Compound  Symmetry  System  Functional  Remark  Surface energy [J/m²]
In3 Mg1(111)  Pm-3m  film thickness 10.7 Å  PET-OMat-S (machine-learned potential)  -  0.34
Ca1 Cl2(111)  Fm-3m  film thickness 7.6 Å  DFT (PBEsol)  -  0.19
H2 Sr1(111)  Fm-3m  film thickness 10.2 Å  DFT (PBE)  -  0.30
Ga2 N1 P1(11-20)  R3m  film thickness 7.0 Å  r2SCAN+rVV10  doubtful: it includes the strain energy of another functional's geometry  0.74